Computed values

Task: estimate the LAK on r²SCAN geometries result for a Zn atom (bonded to 4 O; 3.82 Å from the defect) at an O vacancy (charge 0; the missing O was bonded to 1 In and 3 Zn; nearest metals Zn at 1.7 Å, In at 1.9 Å, Zn at 1.9 Å, Zn at 2.2 Å and Zn at 3.0 Å) in amorphous In-Zn oxide (In:Zn = 1:3) (remark: such values missed their lab check; a learned potential made the glass; it may ionize in a larger cell).
Answer: C_Q(⁶⁷Zn) -21.2 MHz